First-principles data

[LDA] Bi3Sb3Se4Te5, neutral V_Se defect (next to 2 Bi and 4 Sb) in a sheet, 30-atom supercell (remark: doubtful): work function = 4.53 eV
[PBEsol] magnesium germanium nitride (space group R-3m, rhombohedral), (10-10)-oriented surface, 3.4 Å thick film: work function = 5.36 eV
[WC] ordered Ta0.25Nb0.75S2 (space group Cmmm, orthorhombic), (100)-oriented surface, 12.7 Å thick film: work function = 4.99 eV
[vdW-DF-C09] B1 tantalum(IV) carbide, (110)-oriented surface, 11.0 Å thick film: work function = 3.99 eV [expt.: TaC (Fm-3m): work function = 3.93 eV (298 K)]